Calculated properties

| compound | symmetry | case | theory | remark | computed E_gap [eV] | expt. |
|---|---|---|---|---|---|---|
| TiNiSi2 | P4/mmm | +0.8% uniaxial strain along [001] | DFT-LDA | - | 0.00 | - |
| plumbous fluoride (PbF₂) | No. 92 | - | HSE06@PBE | - | 5.40 | PbF2 (phase not stated): band gap = 5.8 eV (300 K) |
| AsFNNa | No. 160 | - | GW (G0W0@PBE) | - | 2.54 | - |
| Ga₆In₂S₃Se₅ | No. 156 | under an applied pressure of 1 GPa | HSE06@PBE | - | 1.48 | - |
| HfZrTiSiO8 | P2 | +1% biaxial strain in the (100) plane | DFT (PBE) | - | 2.64 | - |
| AlAs₅Ga₆P₂ | No. 8 | uniaxial strain ε = +0.5% along [100] | MS2 | - | 1.19 | - |
| magnesium zinc sulfide MgZn₅S₆ | No. 156 | - | HSE06@PBE | - | 3.52 | - |
| tungsten niobium rhenium sulfide WNb₂ReS₈ | No. 25 | - | optB88-vdW | - | 0.00 | - |
| CaNiO₆Si₂ | No. 15 | uniaxial strain ε = -2% along [001] | DFT (PBE) | - | 1.61 | - |
| cadmium zinc sulfide CdZn₂S₃ | No. 156 | - | DFT-LDA | - | 1.25 | - |
| dibismuth tritelluride (Bi₂Te₃) | No. 166 | ε_biax = +2.4% in the (0001) plane | PBE+D3 | doubtful: the gap is so narrow that the bands may be crossed or inverted | 0.10 | unstrained Bi2Te3 (tetradymite-type, R-3m): band gap = 0.13 eV (300 K) |
| TiSiO4 | P2 | +1.2% biaxial strain in the (001) plane | r2SCANh | - | 5.12 | - |
| O₆SiSnZn₂ | No. 146 | ε_biax = +2.4% in the (0001) plane | PBE0@PBE | - | 4.59 | - |
| orthorhombic dicalcium germanide | - | ε_biax = -0.5% in the (001) plane | DFT (r2SCAN) | - | 0.59 | - |
| potassium bismuth hafnium oxide KBiHf₂O₆ | No. 38 | - | RPBE | - | 3.20 | - |
| rubidium calcium indium phosphide RbCaInP₂ | No. 115 | ε_biax = -2.4% in the (001) plane | GW (G0W0@PBE) | - | 1.73 | - |